{"formula": "MgLaPt2P2", "sg": "P-3m1", "case": "fixed MgLaNi2P2 cell", "xc": "PET-OMat-S (machine-learned potential)", "remark": "without LO-TO splitting", "highest Γ-point phonon frequency [cm-1]": 374}
{"formula": "MgRhNi2C", "sg": "P4/mmm", "xc": "PBEsol", "remark": "without LO-TO splitting", "highest Γ-point phonon frequency [cm-1]": 560}
{"formula": "Fe3Ge", "sg": "Fm-3m", "case": "biaxially strained by +3% in the (110) plane", "xc": "PBEsol", "remark": "without LO-TO splitting", "highest Γ-point phonon frequency [cm-1]": 272}
{"formula": "LaAuSe2", "sg": "C2/m", "xc": "r2SCAN", "remark": "without LO-TO splitting", "highest Γ-point phonon frequency [cm-1]": 233}
{"formula": "TiRhAl2", "sg": "P-6m2", "case": "fixed TiAgAl2 cell", "xc": "LDA", "remark": "without LO-TO splitting", "highest Γ-point phonon frequency [cm-1]": 290}
{"formula": "SiGe3O8", "sg": "P-4", "xc": "PBEsol", "remark": "without LO-TO splitting", "highest Γ-point phonon frequency [cm-1]": 1008}
{"formula": "GaAl3As3Sb", "sg": "P3m1", "xc": "SevenNet-0+D3(BJ) (machine-learned potential)", "remark": "without LO-TO splitting", "highest Γ-point phonon frequency [cm-1]": 349}
{"formula": "InSc3SeTe5", "sg": "R3m", "xc": "r2SCAN+D3(BJ)", "remark": "without LO-TO splitting", "highest Γ-point phonon frequency [cm-1]": 260}
{"formula": "Cu3Au-type Pt3In", "case": "+2.25% uniaxial deformation along [111], cell otherwise fixed", "xc": "PET-OMAD-S (machine-learned potential)", "remark": "without LO-TO splitting", "highest Γ-point phonon frequency [cm-1]": 177}
{"formula": "Ag3PdNi", "sg": "P2/m", "case": "at p = 8 GPa", "xc": "EAM (force field)", "remark": "without LO-TO splitting", "highest Γ-point phonon frequency [cm-1]": 243}
{"formula": "Ba2Zn2SiPb", "sg": "P-6m2", "xc": "r2SCAN", "remark": "without LO-TO splitting", "highest Γ-point phonon frequency [cm-1]": 214}
{"formula": "HfAuCu4", "sg": "F-43m", "xc": "HSE06", "remark": "without LO-TO splitting", "highest Γ-point phonon frequency [cm-1]": 326}